We ran LAK on r2SCAN geometries on an H atom (neighbours Zn at 1.82 Å (which has 3 O), In at 1.85 Å (4 O); nearest O at 2.33 and 2.58 Å) at an O vacancy holding one H (charge 0; as H on metal; the missing O was bonded to 2 In and 1 Ga; nearest metals In at 1.7 Å, In at 2.1 Å, Ga at 2.9 Å, Zn at 3.0 Å and Ga at 3.1 Å) in amorphous InGaZnO4 of low density (5.53 g/cm³) (remark: a learned potential made the glass; it may ionize in a larger cell; this form is never the stable one in HSE06) and found that its net s spin on the atom (in its PAW sphere) is 0.042 electrons.